DFT results

PBEsol run on zirconium tungsten oxide ZrW2O8 (space group No. 15) finished: mean electron mass = 1.02 electron masses
r2SCAN+D3(BJ)-ATM+SOC run on yttrium silver sulfide YAgS2 (space group No. 12) finished: mean electron mass = 0.82 electron masses
LDA run on Cd2SeTe2Zn (space group No. 8) finished: mean electron mass = 0.05 electron masses
LAK run on Li2S2SeSn (space group No. 36) (remark: doubtful) finished: mean electron mass = 0.54 electron masses
HSE12 run on ordered GaTe0.5Se0.5 (space group No. 12), ultrathin sheet, 3 layers (remark: doubtful) finished: mean electron mass = 0.21 electron masses
PBEsol run on AsF6K (space group No. 12) finished: mean electron mass = 0.93 electron masses
r2SCAN run on O6PtSrTe (space group No. 149) finished: mean electron mass = 2.55 electron masses
PBEsol run on Cd3MgSSeTe2 (space group No. 8) finished: mean electron mass = 0.09 electron masses
rVV10 run on Sn3S4Se2 (space group R3), sheet, 3 layers finished: mean electron mass = 0.41 electron masses
HSE06+D3(BJ) run on ordered Si0.25Ge0.75S2 (space group No. 1) finished: mean electron mass = 0.81 electron masses
PBEsol run on Au2CaS4Si (space group No. 23) finished: mean electron mass = 0.27 electron masses
PBEsol run on Mg2O6PSb (space group No. 63) finished: mean electron mass = 0.84 electron masses